First-principles data

Crystal; Case; Theory; Remark; Result
a-Hf0.5Zr0.5O2/a-SiO2 stack; "interstitial H (charge +1; 1.7 Å into the amorphous SiO2 from the interface; nearest its centre are H at 0.0 Å, O at 1.0 Å and Si at 2.3 Å) in a stack"; PBEsol on HSE06 geometries; "atoms' shifts narrowly missed their lab check; one small model of the interface"; "defect-induced initial-state Hf 4f CLS of a single atom at 2.8 Å from the centre of the defect 0.63 eV; defect-induced Si 2p core-level binding energy shift (initial-state approximation, single atom at 2.9 Å from the defect centre, lower-valued of 2 groups there) 0.37 eV; defect-induced Si 2p BE shift without final-state effects (one atom 2.9 Å from the defect center, higher signed value of the 2 site types there) 0.47 eV; defect-induced initial-state O 1s CLS of a single atom at 3.1 Å from the centre of the defect 0.22 eV; defect-induced O 1s core-level binding energy shift (initial-state approximation, single atom at 3.2 Å from the defect centre, lower-valued of 2 groups there) 0.22 eV; defect-induced O 1s BE shift without final-state effects (one atom 3.2 Å from the defect center, higher signed value of the 2 site types there) 0.44 eV"
TiN(001)/m-HfO2(010)/TiN(001) stack; "O vacancy (4.4 Å into the monoclinic HfO2(010) from the electrode's outer plane; nearest its centre are Hf at 2.1 Å, Hf at 2.1 Å and Hf at 2.1 Å) in a stack"; PBEsol on r2SCAN geometries; "atoms' shifts narrowly missed their lab check; one small model of the interface; the stack has a lower, rebuilt form"; "defect-induced chemical shift of the hafnium 4f binding energy (initial state, one atom, 3rd highest value among 3 environments at 2.1 Å from the defect centre) -0.26 eV; defect-induced initial-state Hf 4f binding-energy shift for one atom 2.1 Å from the defect center (2nd highest value among 3 site types at that distance) -0.19 eV; initial-state ΔBE(Hf 4f) due to the defect (single atom, highest ΔBE of 3 site types 2.1 Å from defect center) -0.05 eV; defect-induced initial-state Hf 4f CLS of a single atom at 2.2 Å from the centre of the defect -0.28 eV; defect-induced O 1s core-level binding energy shift (initial-state approximation, single atom at 2.4 Å from the defect centre, lower-valued of 2 groups there) 0.14 eV; defect-induced O 1s BE shift without final-state effects (one atom 2.4 Å from the defect center, higher signed value of the 2 site types there) 0.21 eV"
a-HfO2/a-Al2O3 stack; "interstitial H (charge -1; 0.2 Å into the amorphous HfO2 from the interface; nearest its centre are H at 0.0 Å, Hf at 1.9 Å and Hf at 2.0 Å) in a stack"; PBEsol on HSE06 geometries; "atoms' shifts narrowly missed their lab check; one small model of the interface; includes a wider rearrangement of the stack"; "defect-induced initial-state Hf 4f CLS of a single atom at 1.9 Å from the centre of the defect -0.53 eV; defect-induced initial-state Hf 4f CLS of a single atom at 2.0 Å from the centre of the defect -0.21 eV; defect-induced initial-state O 1s CLS of a single atom at 2.3 Å from the centre of the defect -0.13 eV; initial-state O 1s binding-energy shift caused by the defect (one atom 2.4 Å from the defect's centre, the 4th highest in value of 4 sorts there) -0.50 eV; defect-induced chemical shift of the oxygen 1s binding energy (initial state, one atom, 3rd highest value among 4 environments at 2.4 Å from the defect centre) -0.42 eV; defect-induced initial-state O 1s binding-energy shift for one atom 2.4 Å from the defect center (2nd highest value among 4 site types at that distance) -0.16 eV"